Simulation summary

Q: What does r2SCAN+rVV10 on r2SCAN geometries give for one impact of a neutral 35 eV Ar atom on pristine amorphous Al2O3 surface (incident along the normal, aimed at a point 0.1 Å from the highest atom, which is O, on a line that passes 0.10 Å from O at the top and 1.49 Å from Al 0.5 Å below the top, slab at 0 K) (remark: not checked against measurements; one trajectory, not a mean; a learned potential made the glass)?
A: The permanent energy change of the relaxed substrate and any sputtered or scattered species at rest, referenced to the unbombarded substrate and free projectile is 1.75 eV.

Task: estimate the r2SCAN result for one impact of a neutral 5 eV H atom on clean m-HfO2(-111) (incident along the normal, on a line that passes 0.80 Å from O 1.2 Å below the top and 1.59 Å from Hf 1.2 Å below the top, slab at 0 K) (remark: not checked against measurements; one trajectory, not a mean; too near zero to tell its sign).
Answer: lasting energy change of the relaxed slab holding the H and whatever left it, at rest, relative to the untouched slab and the free projectile 0.21 eV

Q: What does PBEsol on r2SCAN geometries give for one impact of a neutral 25 eV Ar atom on Cl-covered W(110) (7.1 Cl nm⁻², added to the bare surface) (incident along the normal, on a line that passes 1.48 Å from Cl 1.9 Å above the top and 0.57 Å from W at the top, slab at 0 K) (remark: not checked against measurements; one trajectory, not a mean)?
A: The permanent energy change of the relaxed substrate and any sputtered or scattered species at rest, referenced to the unbombarded substrate and free projectile is 1.59 eV.

Q: What does r2SCAN give for one impact of a neutral 50 eV Ar atom on β-Si3N4(0001) with 6.0 NH2 and 6.0 NH per nm² after 6.0 NH2 per nm² were exchanged for Cl (incident along the normal, on a line that passes 0.08 Å from H 0.7 Å above the top and 0.49 Å from N 0.1 Å below the top, slab at 0 K) (remark: not checked against measurements; a longer run might end differently; one trajectory, not a mean)?
A: The permanent energy change of the relaxed substrate and any sputtered or scattered species at rest, referenced to the unbombarded substrate and free projectile is 10.26 eV.

Q: What does RPBE on r2SCAN geometries give for one impact of a neutral 50 eV Ar atom on Mo(110), with half a layer of O in threefold hollows (2×1) (incident along the normal, aimed at a point 0.1 Å from the highest atom, which is O, on a line that passes 0.10 Å from O 1.1 Å above the top and 1.65 Å from Mo at the top, slab at 0 K) (remark: not checked against measurements; one trajectory, not a mean)?
A: The permanent energy change of the relaxed substrate and any sputtered or scattered species at rest, referenced to the unbombarded substrate and free projectile is 4.08 eV.

Task: estimate the PBEsol on r2SCAN geometries result for one impact of a neutral 25 eV Ar atom on H/Si(110) with one H atop every surface Si atom (incident along the normal, aimed at a point 0.1 Å from the highest Si atom, on a line that passes 0.91 Å from H 1.2 Å above the top and 0.10 Å from Si at the top, slab at 0 K) (remark: not checked against measurements; one trajectory, not a mean).
Answer: permanent energy change of the relaxed substrate and any sputtered or scattered species at rest, referenced to the unbombarded substrate and free projectile 3.88 eV

Task: estimate the r2SCAN result for one impact of a neutral 50 eV Ar atom on α-cristobalite SiO2(101) with 4.9 single silanols per nm² (incident along the normal, aimed at a point 0.1 Å from the highest Si atom, on a line that passes 0.87 Å from O at the top and 1.68 Å from H 0.1 Å above the top, slab at 0 K) (remark: not checked against measurements; a longer run might end differently; one trajectory, not a mean).
Answer: permanent energy change of the relaxed substrate and any sputtered or scattered species at rest, referenced to the unbombarded substrate and free projectile 6.98 eV

Q: What does PBEsol on r2SCAN geometries give for one impact of a neutral 35 eV Ar atom on bare Si0.5Ge0.5(100), with buckled dimers (p(2×2)) (incident along the normal, aimed at a point 0.1 Å from the middle of the widest gap between the top atoms, on a line that passes 0.51 Å from Ge 2.9 Å below the top and 1.52 Å from Ge 4.3 Å below the top, slab at 0 K) (remark: not checked against measurements; not converged with the k-mesh; one trajectory, not a mean)?
A: The permanent energy change of the relaxed substrate and any sputtered or scattered species at rest, referenced to the unbombarded substrate and free projectile is 4.03 eV.